DFT results

At the r2SCAN meta-GGA level, Ti5Ta5Ge6 [Amm2] shows a CIE L* of 77, a CIELAB a* (+ red, − green) of 0.00, a CIELAB yellow-blue coordinate b* of 3 and a C*ab of 3.